First-principles data

crystal, symmetry, system, theory, remark, result
Hf0.5Zr0.5O2/SiO2 bilayer on (001) silicon, -, Si atom (bonded to 1 O at 1.70 Å and 2 Si at 2.42 to 2.43 Å; 0.0 Å from the defect's centre; 0.1 Å into the Si from the Si/SiO2 interface at the channel's lower face) at a Si dangling bond (backed by two Si and one O) (charge -1; 0.1 Å into the Si from the Si/SiO2 interface at the channel's lower face) in a stack, r2SCAN ΔSCF on HSE06 geometries, atoms' shifts narrowly missed their lab check; one small model of the interface; the frozen core made Si's shifts 12% too large in test molecules, ΔE_B(Si 2p) referenced to the mean E_B inside the Si without the defect -0.50 eV
bixbyite In2O3, -, "Mo substitutional on In paired with an interstitial H atom (Mo_In–H_i), In site in a shell of 6 O, mean radius 2.19 Å, charge states +3 and +2 with net moments of 1 μB and 2 μB respectively", DD-r2SCAN, "a lower electronic state was found; the pair isn't bound at some charges; from an extrapolated curve; such barriers missed their lab check, and real ones can be far lower", "classical barrier to electron trapping by the defect in charge state +3, from configuration-coordinate curves 0.00 eV"
"In-Ga-Zn oxide (amorphous, 2:1:2 metal atomic ratio)", -, "Ga atom (bonded to 4 O at 1.83 to 1.88 Å), defect-free, melt-quenched sample 7", LAK on r2SCAN geometries, such values missed their lab check; a learned potential made the glass, NQCC C_Q for Ga-71 16.4 MHz
zinc-blende GaP, F-43m, "Mo on Ga's site, in its lowest form at each charge", DFT-HSE06, not checked against measurements, "ε(+1/0) − E_VBM at ΔV/V = -1.5% (hydrostatic) 0.915 eV; ε(+1/0) − E_VBM at ΔV/V = +1.5% (hydrostatic) 0.951 eV; charge transition level ε(+1/0) relative to the VBM at -2% biaxial strain in the (001) plane, most favorable defect orientation 0.792 eV; charge transition level ε(+1/0) relative to the VBM at +2% biaxial strain in the (001) plane, most favorable defect orientation 0.802 eV; CTL (+1/0) from the valence band edge at -1% strain, [110] uniaxial loading, most favourable orientation 0.859 eV; CTL (+1/0) from the valence band edge at +1% strain, [110] uniaxial loading, most favourable orientation 0.902 eV"
reaction MoCp2Cl2* → MoCpCl2* + (Cp)* on Mo(110) precovered with 3.4 C2H5 per nm², -, lateral cell area: 1.75 nm², optB88-vdW//rev-vdW-DF2, "the same calculation in rev-vdW-DF2 missed its lab check on clean surfaces' barriers; the clean surface's value is doubtful; the clean surface was searched harder than the layer; only an estimate, as no saddle converged", "transition-state energy relative to that on the clean surface, both referenced to the gas phase 1.42 eV"
pristine tantalum (110) substrate, -, "surface Ta atom (bonded to 2 H and 10 Ta, and to 2 Si of the adsorbate; 0.1 Å above the adsorbate-free surface's top heavy atom) beside reacted Si2H6 (split into H2Si2 (on Ta) and 4 × H (on Ta)), 0.81 nm⁻² coverage", r2SCAN on r2SCAN+rVV10 geometries, other products may be lower, Bader atomic charge q(Ta) in the electronic ground state 0.54 e; q_Bader(Ta) with the core hole (hole charge included) -0.21 e
zircon (O4SiZr), -, "F substitutional on O paired with a Zr vacancy (F_O–V_Zr), charge -1, atom: F with 1 Si at 1.62 Å and 1 Zr at 2.45 Å, part of the defect", r2SCAN ΔSCF, "such values missed their lab check, which had only other elements", F 1s core-level binding energy shift relative to substitutional F on the O site in charge state +1 -1.69 eV; initial-state F 1s binding-energy shift with respect to the F_O defect with charge +1 -1.79 eV; final-state component of the F 1s CLS (vs. F_O with q = +1) 0.10 eV
Al2SbAs, P-4m2, "Fe on Al's site, an ordered alloy", r2SCAN+rVV10, -, "shortest Fe–As separation, defect charge 0 2.45 Å; off-center displacement of Fe (charge state 0) 0.09 Å; shortest Fe–As separation, defect charge -1 2.45 Å; off-center displacement of Fe (charge state -1) 0.11 Å"
"TiN/o-Hf0.5Zr0.5O2/TiN stack in short circuit ((001)-oriented Pca2_1 film, N-terminated (111) electrodes)", -, "8 cation planes thick, ordered alloy, rock-salt TiN strained to fit the film, abrupt single-domain model, polarization counted from cubic fluorite, with 1 O removed for each outermost cation at its top interface, polarized toward the top interface, planes counted from the interface that the polarization points away from", r2SCAN+rVV10, not checked against measurements; an electrode reconstructed, PDOS of cation plane 7 at the Fermi level 0.011 per eV per cation; PDOS of cation plane 8 at the Fermi level 0.11 per eV per cation
"lithium-doped Hf0.5Zr0.5O2 in the polar Pca2_1 phase, Li on 6.25% of cation sites with compensating V_O on 4.69% of O sites", -, "0 GPa, Hf15Zr15Li2O61 quasirandom supercell, single configuration", DFT-PBEsol, not checked against measurements; the polar phase is strongly distorted, lattice parameter a 5.200 Å; b lattice parameter 5.044 Å; c 5.085 Å
Sr5Hf4O13 member of the Ruddlesden-Popper homologous series, -, "fully relaxed, space group Cmc2_1, axes of the ideal Ruddlesden-Popper cell with a ≤ b", r2SCAN+rVV10, not checked against measurements, average Hf polar off-centering along a 0.006 Å; average b-axis polar displacement of hafnium atoms 0.006 Å; polar displacement parallel to c averaged over hafnium sites 0.000 Å; ionic dipole moment per unit volume from formal charges 2.3 μC/cm²
gaseous WO2(OiPr)2, -, name: diisopropoxodioxotungsten, binary-encounter-Bethe (BEB) theory on G0W0 levels//ωB97X-D3(BJ), not checked against measurements, total electron-impact ionization cross section at 12 eV 0.364 Å²; total electron-impact ionization cross section at 15 eV 2.61 Å²; total electron-impact ionization cross section at 20 eV 8.54 Å²; total electron-impact ionization cross section at 30 eV 17.5 Å²; total electron-impact ionization cross section at 50 eV 25.5 Å²; total electron-impact ionization cross section at 70 eV 27.7 Å²
pristine GaN(10-10), -, "surface Ga atom (bonded to 3 N, and to C of the adsorbate; 0.1 Å below the adsorbate-free surface's top heavy atom) beside intact adsorbed acetylacetone (enol), 1.01 nm⁻² coverage", r2SCAN on r2SCAN+rVV10 geometries, "at best metastable, as a reacted form is lower", Bader atomic charge q(Ga) in the electronic ground state 1.54 e; q_Bader(Ga) with the core hole (hole charge included) 1.80 e
reaction SiCH3* + H* → CH4* + Si* on Si/Ti-terminated Ti5Si3(0001), -, -, harmonic transition-state theory on RPBE//rev-vdW-DF2, "the program warned about an electronic state; a stray imaginary mode, so a lower structure may lie near; a lower path, on which other bonds change too, may exist; a much lower path may exist", "lg(k_f/s⁻¹) at 200 °C, site-normalised, unit coverages -24.7; lg(k_f/s⁻¹) at 300 °C, site-normalised, unit coverages -17.8; lg(k_f/s⁻¹) at 400 °C, site-normalised, unit coverages -13.0; log10 of the reverse rate coefficient in s⁻¹ per surface site at 300 °C, for unit coverages of the reacting species -9.2"
monoclinic HfO2, P21/c, "Nb on Hf's site next to interstitial N, charge +1, spin 1/2, about C1 symmetry, nucleus: O with 2 Hf at 2.06 Å and 1 Nb at 2.10 Å, 2.6 Å from the atom with the most spin", r2SCAN on HSE06 geometries, this charge is never the stable one; in a test radical the isotropic part was over 25% off the all-electron value, isotropic ¹⁷O HFCC -9.08 MHz; anisotropic part b of the ¹⁷O hyperfine interaction (A∥ = a_iso + 2b) -5.31 MHz
amorphous In-Zn oxide (In:Zn = 5:1), -, "O atom (bonded to 3 In and 1 Zn; 3.09 Å from the defect) at an O vacancy (charge +2; the missing O was bonded to 3 In; nearest metals In at 1.9 Å, In at 2.0 Å, In at 2.2 Å, In at 3.7 Å and In at 3.9 Å)", DFT-r2SCAN, "not checked against measurements; a learned potential made the glass; without the cell's charged background, about 0.2 eV higher per unit of positive charge; with the core hole its sign may differ", "O 1s binding energy shift without final-state effects, relative to the O average in the defect-free film -0.03 eV; initial-state chemical shift of the O 1s XPS binding energy from the same atom's defect-free value -0.19 eV"